Computed values

crystal	system	theory	remark	closest bonding distance of adsorbate Zr to surface F [Å]	largest change in Zr-N bond length on adsorption [Å]
Zr(NMe2)4 adsorbed on fluorinated rutile SnO2(110), with 4.7 terminal F and 4.7 bridging F per nm²	molecular adsorbate, areal density 0.78 nm⁻²	r2SCAN+rVV10	a lower structure may have been missed; at best metastable, as a reacted form is lower in r2SCAN+rVV10	2.14	0.255